DFT results

* silver copper sulfide (space group Pnma), (010) slab, thickness t = 7.9 Å: DFT (PBE) ionization potential (IP) 5.5 eV
* open-framework silicon (Si24), substitutional antimony atom (Sb(Si)) (site 1 of 3), on 1 of 36 sublattice sites: DFT (PBE) a 3.916 Å, unit cell dimension b 10.76 Å, c-axis lattice parameter 12.70 Å, average of the 4 shortest interatomic distances from the doping site 2.599 Å, volume change per atom 1.435 %
* In4Al3GaS3Se5 (space group Pm): DFT (LDA) hole conductivity effective mass (directional harmonic mean) 0.257 m₀, alloy formation enthalpy from the Pm parent compounds In4Ga4S3Se5 and In4Al4S3Se5 -11.85 meV/atom
* ordered ZrS1.5Se0.5 (space group P-3m1), neutral selenium-site vacancy (V(Se)), supercell of 36 atoms: PBE+D3(BJ) (remark: doubtful: the moment doesn't fit the electron count, so bands are partly filled on this k-mesh) total magnetization of the cell 1.615 μB, maximum site-projected spin moment 0.298 μB
* Mn2NiAuSb2 (space group R3m): DFT (PBE) N(E) within ~0.2 eV of EF 0.235 states/eV per atom, spin polarization near EF 47.02 %, maximum site-projected spin moment 4.278 μB
* yttria (space group R-3c), (0001) slab, thickness t = 7.6 Å: HSE06@PBE theoretical band gap 4.1 eV; vs experiment: bulk Y2O3 (Ia-3): band gap 5.6 eV (approximate value)
* cadmium telluride, (10-10)-cut slab, thickness t ≈ 12 Å: DFT (LDA) ionization potential (IP) 5.5 eV
* ScGaAlN3 (space group P3m1), sulfur incorporated on the nitrogen sublattice (S(N)) (site 1 of 6), doped with 5.56% sulfur: PBE0 theoretical largest energy gap near the Fermi level 3.458 eV, theoretical gap between the highest occupied and lowest unoccupied levels 0.000 eV
* GaAlO3 (space group R32), neutral aluminum-site vacancy (V(Al)), supercell of 40 atoms: DFT (PBEsol) total magnetization of the cell 3 μB, maximum site-projected spin moment 0.324 μB
* PdNiGeSi (space group Pmn21), (010) slab, thickness t = 5.5 Å: DFT (PBE) N(E) within ~0.2 eV of EF 0.584 states/eV per atom
* willemite-II Si3N4 (space group I-43d), Ge substituting for N, 1 in 16: DFT (LDA) total magnetization of the cell 0.998 μB, maximum site-projected spin moment 0.365 μB
* ordered Ga0.75Al0.25As (space group Cm), (010) slab, thickness t = 10.2 Å: AM05 conduction band minimum below the vacuum level 4.0 eV
* ordered TiSnS3.5Se0.5 (space group P3m1), tantalum incorporated on the tin sublattice (Ta(Sn)) (site 2 of 2), on 1 of 6 sublattice sites: PBE+D3(BJ) substitution energy E_sub -1.4 eV
* LiIn (space group Pm-3m), (110) slab, thickness t = 18.9 Å: DFT (LDA) (remark: doubtful: it includes the strain energy of another functional's geometry) surface energy per unit area 0.6 J m⁻²
* NiCu2Al3, (10-10) film, about 7 Å thick ({211} on the underlying cubic axes), with In for the outermost Al: DFT (PBE) N(E) within ~0.2 eV of EF 0.382 states/eV per atom
* ordered W0.25Mo0.75Se2 (space group Pmm2), bismuth incorporated on the molybdenum sublattice (Bi(Mo)) (site 2 of 3), on 1 of 6 sublattice sites: DFT (PBE) (remark: doubtful: it includes the strain energy of another functional's geometry) substitution energy E_sub 5.1 eV